PBEsol run on KPbTa2O6 (Fm-3m), -2% uniaxial strain along [110] finished: electronic density of states near the Fermi level (within about 0.2 eV) = 0.239 states/eV per atom, energy relative to the unstrained structure = 3.290 meV per atom, uniaxial stress (+ tensile, − compressive) = -3.979 GPa
AM05 run on Sc2Au (I4/mmm) finished: formation enthalpy = -0.48 eV per atom
HSE06 run on LaCu2Ga2 (P4/nmm), on the lattice of LaRh2Ga2 finished: computed band-gap energy = 0.00 eV
r2SCAN+SOC run on La2Zr2O7 (Fd-3m), -1.2% biaxial strain in the (111) plane finished: energy relative to the unstrained structure = 4.295 meV per atom, avg. in-plane stress (+ = tension) = -4.064 GPa
rev-vdW-DF2 run on Kr (P63/mmc), at 8 GPa finished: V/N = 28.2 Å³/atom
HSE06 run on Pt4NiCu3 (P4/mmm) finished: computed band-gap energy = 0.00 eV
DD-RSH-CAM run on hexagonal SrNiO3 (P63/mmc), +1.6% biaxial strain in the (11-20) plane finished: computed band-gap energy = 4.11 eV
HSE06 run on Na3AlF6 (I4/mmm), at 15 GPa finished: computed E_g (direct) = 7.973 eV